1. LiZnB2 (P-6m2), at 6 GPa: PBE volume change -5.388 %
2. PdPtTe2 (P-3m1), at 2 GPa: PBEsol volume change -1.585 %
3. Pb2Cd3ZnSe6 (P4/mmm), at 2 GPa: r2SCAN volume change -3.070 %
4. In2Ga6Te3Se5 (P3m1), at 0.5 GPa: r2SCAN+D3(BJ) volume change -1.865 %